Calculations on K2HgBr4 (C2/m) with r2SCAN+D3(BJ)-ATM yield a ⟨ε∞⟩ of 3.311 and an orientationally averaged refractive index in the long-wavelength limit of 1.819.
Calculations on Cu3AsSe3S (R3m) (at 2 gigapascals) with HSE yield a mean density of states in a window of roughly ±0.2 eV centred on EF of 0.126 states/eV per atom.
Calculations on TiV2Ru (Immm) with r²SCAN yield a λ of 0.269 and a 300 K electron mean free path of 10.82 nm.
With CHGNet 0.3.0 (machine-learned potential), we obtain for Ni3V2O8 (P-1) a Hill shear modulus of 16.36 GPa, a Young's modulus (Voigt–Reuss–Hill average) of 43.59 GPa, a ν_VRH of 0.332, a polycrystalline longitudinal sound velocity of 3.956 km/s, an isotropic aggregate VS of 1.984 km/s and an elastic Debye temperature θD of 285.6 K.
With BEEF-vdW, we obtain for LiFeO3 (R-3) an electron effective mass of 3.72 m_e.
Calculations on CdIn2PbO6 (R3) with r²SCAN (remark: without LO-TO splitting) yield an ω_max(Γ) of 596 cm⁻¹.
With Stillinger-Weber (force field), we obtain for Cd4ZnSeTe4 (I-4m2) an incompressibility of 47 GPa.
Calculations on Ba4N2FBr (R-3m) with r²SCAN yield a hole conductivity effective mass (directional harmonic mean) of 2.619 m_e.
Calculations on HfTiPt2W2 (Imm2) with PET-OMat-S (machine-learned potential) yield a V/N of 17.4 A^3/atom.
With AM05, we obtain for chalcopyrite ZnGeP2 (I-42d) ((001) biaxial strain, ε = -0.5%) a calculated band gap Eg of 1.15 eV. In experiments on unstrained ZnGeP2 (chalcopyrite, I-42d), the band gap is 2.1 eV.
With WC, we obtain for TaPt (R-3m) (remark: doubtful: it includes the strain energy of another functional's geometry) an enthalpy of formation of -0.36 eV per atom.
With MS-PBEl, we obtain for CaLaTi2O6 (R32) a V/N of 12.0 A^3/atom.
Calculations on LaTaC2 (R-3m) with GGA-PBEsol yield a ρ × λ (directional average) of 27.21 10⁻¹⁶ Ω m², a basal-plane ρλ of 30.65 10⁻¹⁶ Ω m², a (ρλ)_c of 22.22 10⁻¹⁶ Ω m², a ν_VRH of 0.240, a polycrystalline longitudinal sound velocity of 5.936 km/s and an isotropic aggregate VS of 3.472 km/s.
Calculations on SrPb3O4 (I4mm) with HSE yield a V/N of 21.7 A^3/atom.
Calculations on Hf2S (P63/mmc) (-2.4% biaxial strain in the (10-10) plane) with r²SCAN (remark: without LO-TO splitting) yield an ω_max(Γ) of 336 cm⁻¹.
With GGA-PBEsol, we obtain for AgHfSb (P4/nmm) an elastic constant C33 of 172.6 GPa, an elastic constant C44 of 11.46 GPa, a ν_VRH of 0.401, a polycrystalline longitudinal sound velocity of 3.122 km/s, an isotropic aggregate VS of 1.267 km/s and an elastic Debye temperature θD of 153.0 K.